| compound | symmetry | system | theory | remark | highest stable charge [e] | lowest stable charge [e] |
|---|---|---|---|---|---|---|
| monoclinic ordered Hf$_{0.5}$Zr$_{0.5}$O$_{2}$ | P2$_{1}$ | Ta-on-Zr substitution, chemically ordered alloy | hybrid DFT (HSE06) | this method missed its lab check | 1 | -1 |
| zincblende Ge$_{0.5}$Si$_{0.5}$ | F$\bar{4}$3m | interstitial Cu atom | DD-RSH-CAM | a lower state may be missing; this method missed its lab check | 1 | 0.00 |